Mg5Y6Bi [Immm] was studied in r2SCAN+SOC, where its density of states within about 0.4 eV of the Fermi level equals 0.753 states/eV per atom.
Within HSE06, Pb on the Al site (Pb$_{\mathrm{Al}}$) in CaAuAl [#129] (site fraction 1/8) is found to have a density of states within about 0.4 eV of the Fermi level of 0.362 states/eV per atom.
The neutral N interstitial (N$_{\mathrm{i}}$) in V$_{2}$Pd [#227] (supercell of 24 atoms) was studied in LDA, where its density of states within about 0.4 eV of the Fermi level equals 0.938 states/eV per atom.
Within r2SCAN, a neutral Te vacancy defect (v$_{\mathrm{Te}}$) in Hf$_{3}$S$_{4}$Te$_{2}$ [#164] (supercell of 36 atoms) is found to have a density of states within about 0.4 eV of the Fermi level of 0.257 states/eV per atom.
Within PBEsol, Ti on the vanadium site (Ti$_{\mathrm{V}}$) in TaNb$_{2}$VN$_{4}$ [#187] (site fraction 1/4) is found to have a density of states within about 0.4 eV of the Fermi level of 0.273 states/eV per atom.
Within r2SCAN+SOC, a neutral Cu vacancy defect (v$_{\mathrm{Cu}}$) in AuCuNi$_{3}$Sn$_{2}$ [#1] (supercell of 35 atoms) is found to have a density of states within about 0.4 eV of the Fermi level of 0.654 states/eV per atom.
Within LAK, Sc on the vanadium site (Sc$_{\mathrm{V}}$) in D022 vanadium trialuminide (site fraction 1/9) is found to have a density of states within about 0.4 eV of the Fermi level of 0.277 states/eV per atom.
Within r2SCAN, Br on the Se site (Br$_{\mathrm{Se}}$) (8-fold site) in CmSe$_{2}$ [#129] (site fraction 1/16) is found to have a density of states within about 0.4 eV of the Fermi level of 0.163 states/eV per atom, a spin polarisation near the Fermi level of -9.88 % and a largest spin moment on one atom of 6.804 μB.
Within r2SCAN, Ca$_{3}$NiCu [#11] is found to have a density of states within about 0.4 eV of the Fermi level of 0.531 states/eV per atom.
Lu on the Ti site (Lu$_{\mathrm{Ti}}$) in L12 TiIr$_{3}$ (site fraction 1/8) was studied in vdW-DF2, where its density of states within about 0.4 eV of the Fermi level equals 0.797 states/eV per atom.
A neutral Co-on-Ge antisite in Y2Co3Ge [P63/mmc] (36-atom cell) was studied in PBEsol, where its density of states within about 0.4 eV of the Fermi level equals 1.161 states/eV per atom, its spin polarisation near the Fermi level equals -19.67 %, its net spin moment of the cell equals 5.363 μB and its largest spin moment on one atom equals 1.329 μB.
A neutral missing niobium atom in NbWTi2C4 [No. 166] (32-atom cell) was studied in AM05, where its density of states within about 0.4 eV of the Fermi level equals 0.307 states/eV per atom.
Within optB88-vdW, SrPtNiGa$_{2}$ [#129] is found to have a density of states within about 0.4 eV of the Fermi level of 0.521 states/eV per atom.
A neutral Hf vacancy defect (v$_{\mathrm{Hf}}$) (14-fold site) in Hf$_{6}$FeSe$_{2}$ [#157] (supercell of 27 atoms) was studied in r2SCAN, where its density of states within about 0.4 eV of the Fermi level equals 0.637 states/eV per atom.
B2 RhAl [Pm-3m] was studied in r2SCAN, where its density of states within about 0.4 eV of the Fermi level equals 0.299 states/eV per atom.
Within vdW-DF3-opt1, TiNb4C4 [I4/m] is found to have a density of states within about 0.4 eV of the Fermi level of 0.435 states/eV per atom.
Within HSE06, Au on the Mg site (Au$_{\mathrm{Mg}}$) (14-fold site) in Mg$_{3}$Ag$_{4}$Al [#139] (3.7% Au-doped) is found to have a density of states within about 0.4 eV of the Fermi level of 0.195 states/eV per atom.
Within r2SCAN+D3(BJ)-ATM, a neutral Se vacancy defect (v$_{\mathrm{Se}}$) (site 1 of 3) in a sheet of PtTa$_{2}$Se$_{6}$ (supercell of 27 atoms) is found to have a density of states within about 0.4 eV of the Fermi level of 0.202 states/eV per atom.
Mg$_{3}$Rh$_{3}$Bi [#166] was studied in TM, where its density of states within about 0.4 eV of the Fermi level equals 0.437 states/eV per atom.
Within r2SCAN, Sb on the Sn site (Sb$_{\mathrm{Sn}}$) (site 5 of 7) in Sn$_{7}$Ge$_{6}$Si$_{3}$ [#156] (site fraction 1/21) is found to have a density of states within about 0.4 eV of the Fermi level of 0.179 states/eV per atom.
the Y$_{3}$CuO(100) surface [#63] (7.1 Å thick layer) was studied in PBEsol, where its density of states within about 0.4 eV of the Fermi level equals 0.899 states/eV per atom.
Within r2SCAN+D4, CaAg2 [Imma] is found to have a density of states within about 0.4 eV of the Fermi level of 0.390 states/eV per atom.
B on the C site (B$_{\mathrm{C}}$) (site 1 of 2) in V$_{8}$Ga$_{2}$C$_{3}$N$_{3}$ [#164] (16.7% B-doped) was studied in r2SCAN, where its density of states within about 0.4 eV of the Fermi level equals 0.606 states/eV per atom.
Within PBEsol, Se on the S site (Se$_{\mathrm{S}}$) (site 1 of 2) in Nb$_{2}$S [#12] (site fraction 1/12) is found to have a density of states within about 0.4 eV of the Fermi level of 0.586 states/eV per atom.
Within HSE06, a neutral Rh vacancy (4-fold site) in Rh5NiS8 [I-4m2] (28-atom cell) is found to have a density of states within about 0.4 eV of the Fermi level of 0.466 states/eV per atom.
Within HSE06, Ir on the Pt site (Ir$_{\mathrm{Pt}}$) in Y$_{4}$PtAl$_{3}$ [#25] (site fraction 1/4) is found to have a density of states within about 0.4 eV of the Fermi level of 0.608 states/eV per atom.
Within r2SCAN, Ru on the Co site (Ru$_{\mathrm{Co}}$) (next to 2 Co and 10 Cu) in Co$_{2}$PtCu$_{5}$ [#65] (site fraction 1/8) is found to have a density of states within about 0.4 eV of the Fermi level of 0.581 states/eV per atom, a spin polarisation near the Fermi level of -48.32 % and a largest spin moment on one atom of 2.062 μB.
Ga on the Si site (Ga$_{\mathrm{Si}}$) (5-fold site) in ThIrSi$_{3}$ [#107] (doped with 6.67% gallium, biaxially strained by -2% in the ordered crystal's own (001) plane) was studied in r2SCAN, where its density of states within about 0.4 eV of the Fermi level equals 0.348 states/eV per atom.
Within LDA, Pt4SSe4Te3 [P1] is found to have a density of states within about 0.4 eV of the Fermi level of 0.358 states/eV per atom.
Hf$_{2}$Pd$_{2}$Te$_{7}$Cl [#12] (small pair separation) was studied in HSE06, where its density of states within about 0.4 eV of the Fermi level equals 0.277 states/eV per atom.
Nb$_{5}$W$_{4}$ [#139] was studied in HSE06, where its density of states within about 0.4 eV of the Fermi level equals 0.687 states/eV per atom.
Neutral Sb on the Ca site (Sb$_{\mathrm{Ca}}$) in Ca$_{2}$Pt$_{3}$Sb [#166] (supercell of 24 atoms) was studied in HSE06, where its density of states within about 0.4 eV of the Fermi level equals 0.318 states/eV per atom.